Computed values

Hartree-Fock+SOC run on MgCdSe2 (space group Cm) finished: calculated widest gap in the density of states around E_F = 8.095 eV, calculated HOMO-LUMO energy gap ΔE_HL = 8.095 eV
hybrid DFT (HSE06) run on Co2GaHf (space group #123), Al substitutional on Co (AlCo), 1 in 16 (remark: doubtful: the average over energy may be far from the value at the Fermi level itself, and can even change the other way) finished: DOS within ~0.4 eV of E_F = 0.339 states/eV per atom